PBE0-D3(BJ)//ωB97X-D3(BJ) predicts that the reactant complex of the gas-phase insertion MoOCl3 + SiCl2 → MoO(SiCl3)Cl2 (doublet) (remark: not checked against measurements) has an enthalpy minus the summed enthalpies of the isolated reactants, all at 298 K of -79.6 kJ mol⁻¹. DFT (r2SCAN) predicts that a freestanding (100) thin film (t = 0.66 nm) of CoSi in P2₁3, No. 198 (12 atomic layers, both faces Co/Si-terminated and cut 0.87 Å above the next Co/Si layer, with 5.2 O atoms/nm² adsorbed in an ordered layer on the top face) (remark: magnetic here, unlike the bulk, perhaps spuriously) has a relaxed interlayer distance between layers 1 and 2 from the top of 0.001 Å, a relaxed interlayer distance between layers 2 and 3 from the top of 0.415 Å and a relaxed interlayer distance between layers 3 and 4 from the top of 0.490 Å. r2SCAN ΔSCF on r2SCAN+rVV10 geometries gives an O atom (bonded to 2 Si of the surface) of reacted O3 (split into 2 × O (on Si) and O (on Co and Si)) on bare CoSi2(111), ending in a Si-Co-Si trilayer (coverage 0.91 per nm²) (remark: its lab check passed, but had no case like this; other products may be lower) an EB(O 1s) (EF = 0, calibrated to one experimental line) of 530.95 eV. RPBE gives off-center O on the Si site in VSi₂ in P6₂22, No. 180 (remark: not checked against measurements) a formation energy relative to the most stable O site in the extreme V-rich limit, where a native defect has zero formation energy of 0.00 eV, a formation energy relative to the most stable O site in the extreme Si-rich limit, where a native defect has zero formation energy of 2.82 eV and a relative formation energy of O (most stable site = 0) at chemical potentials midway between the two limits of 0.39 eV.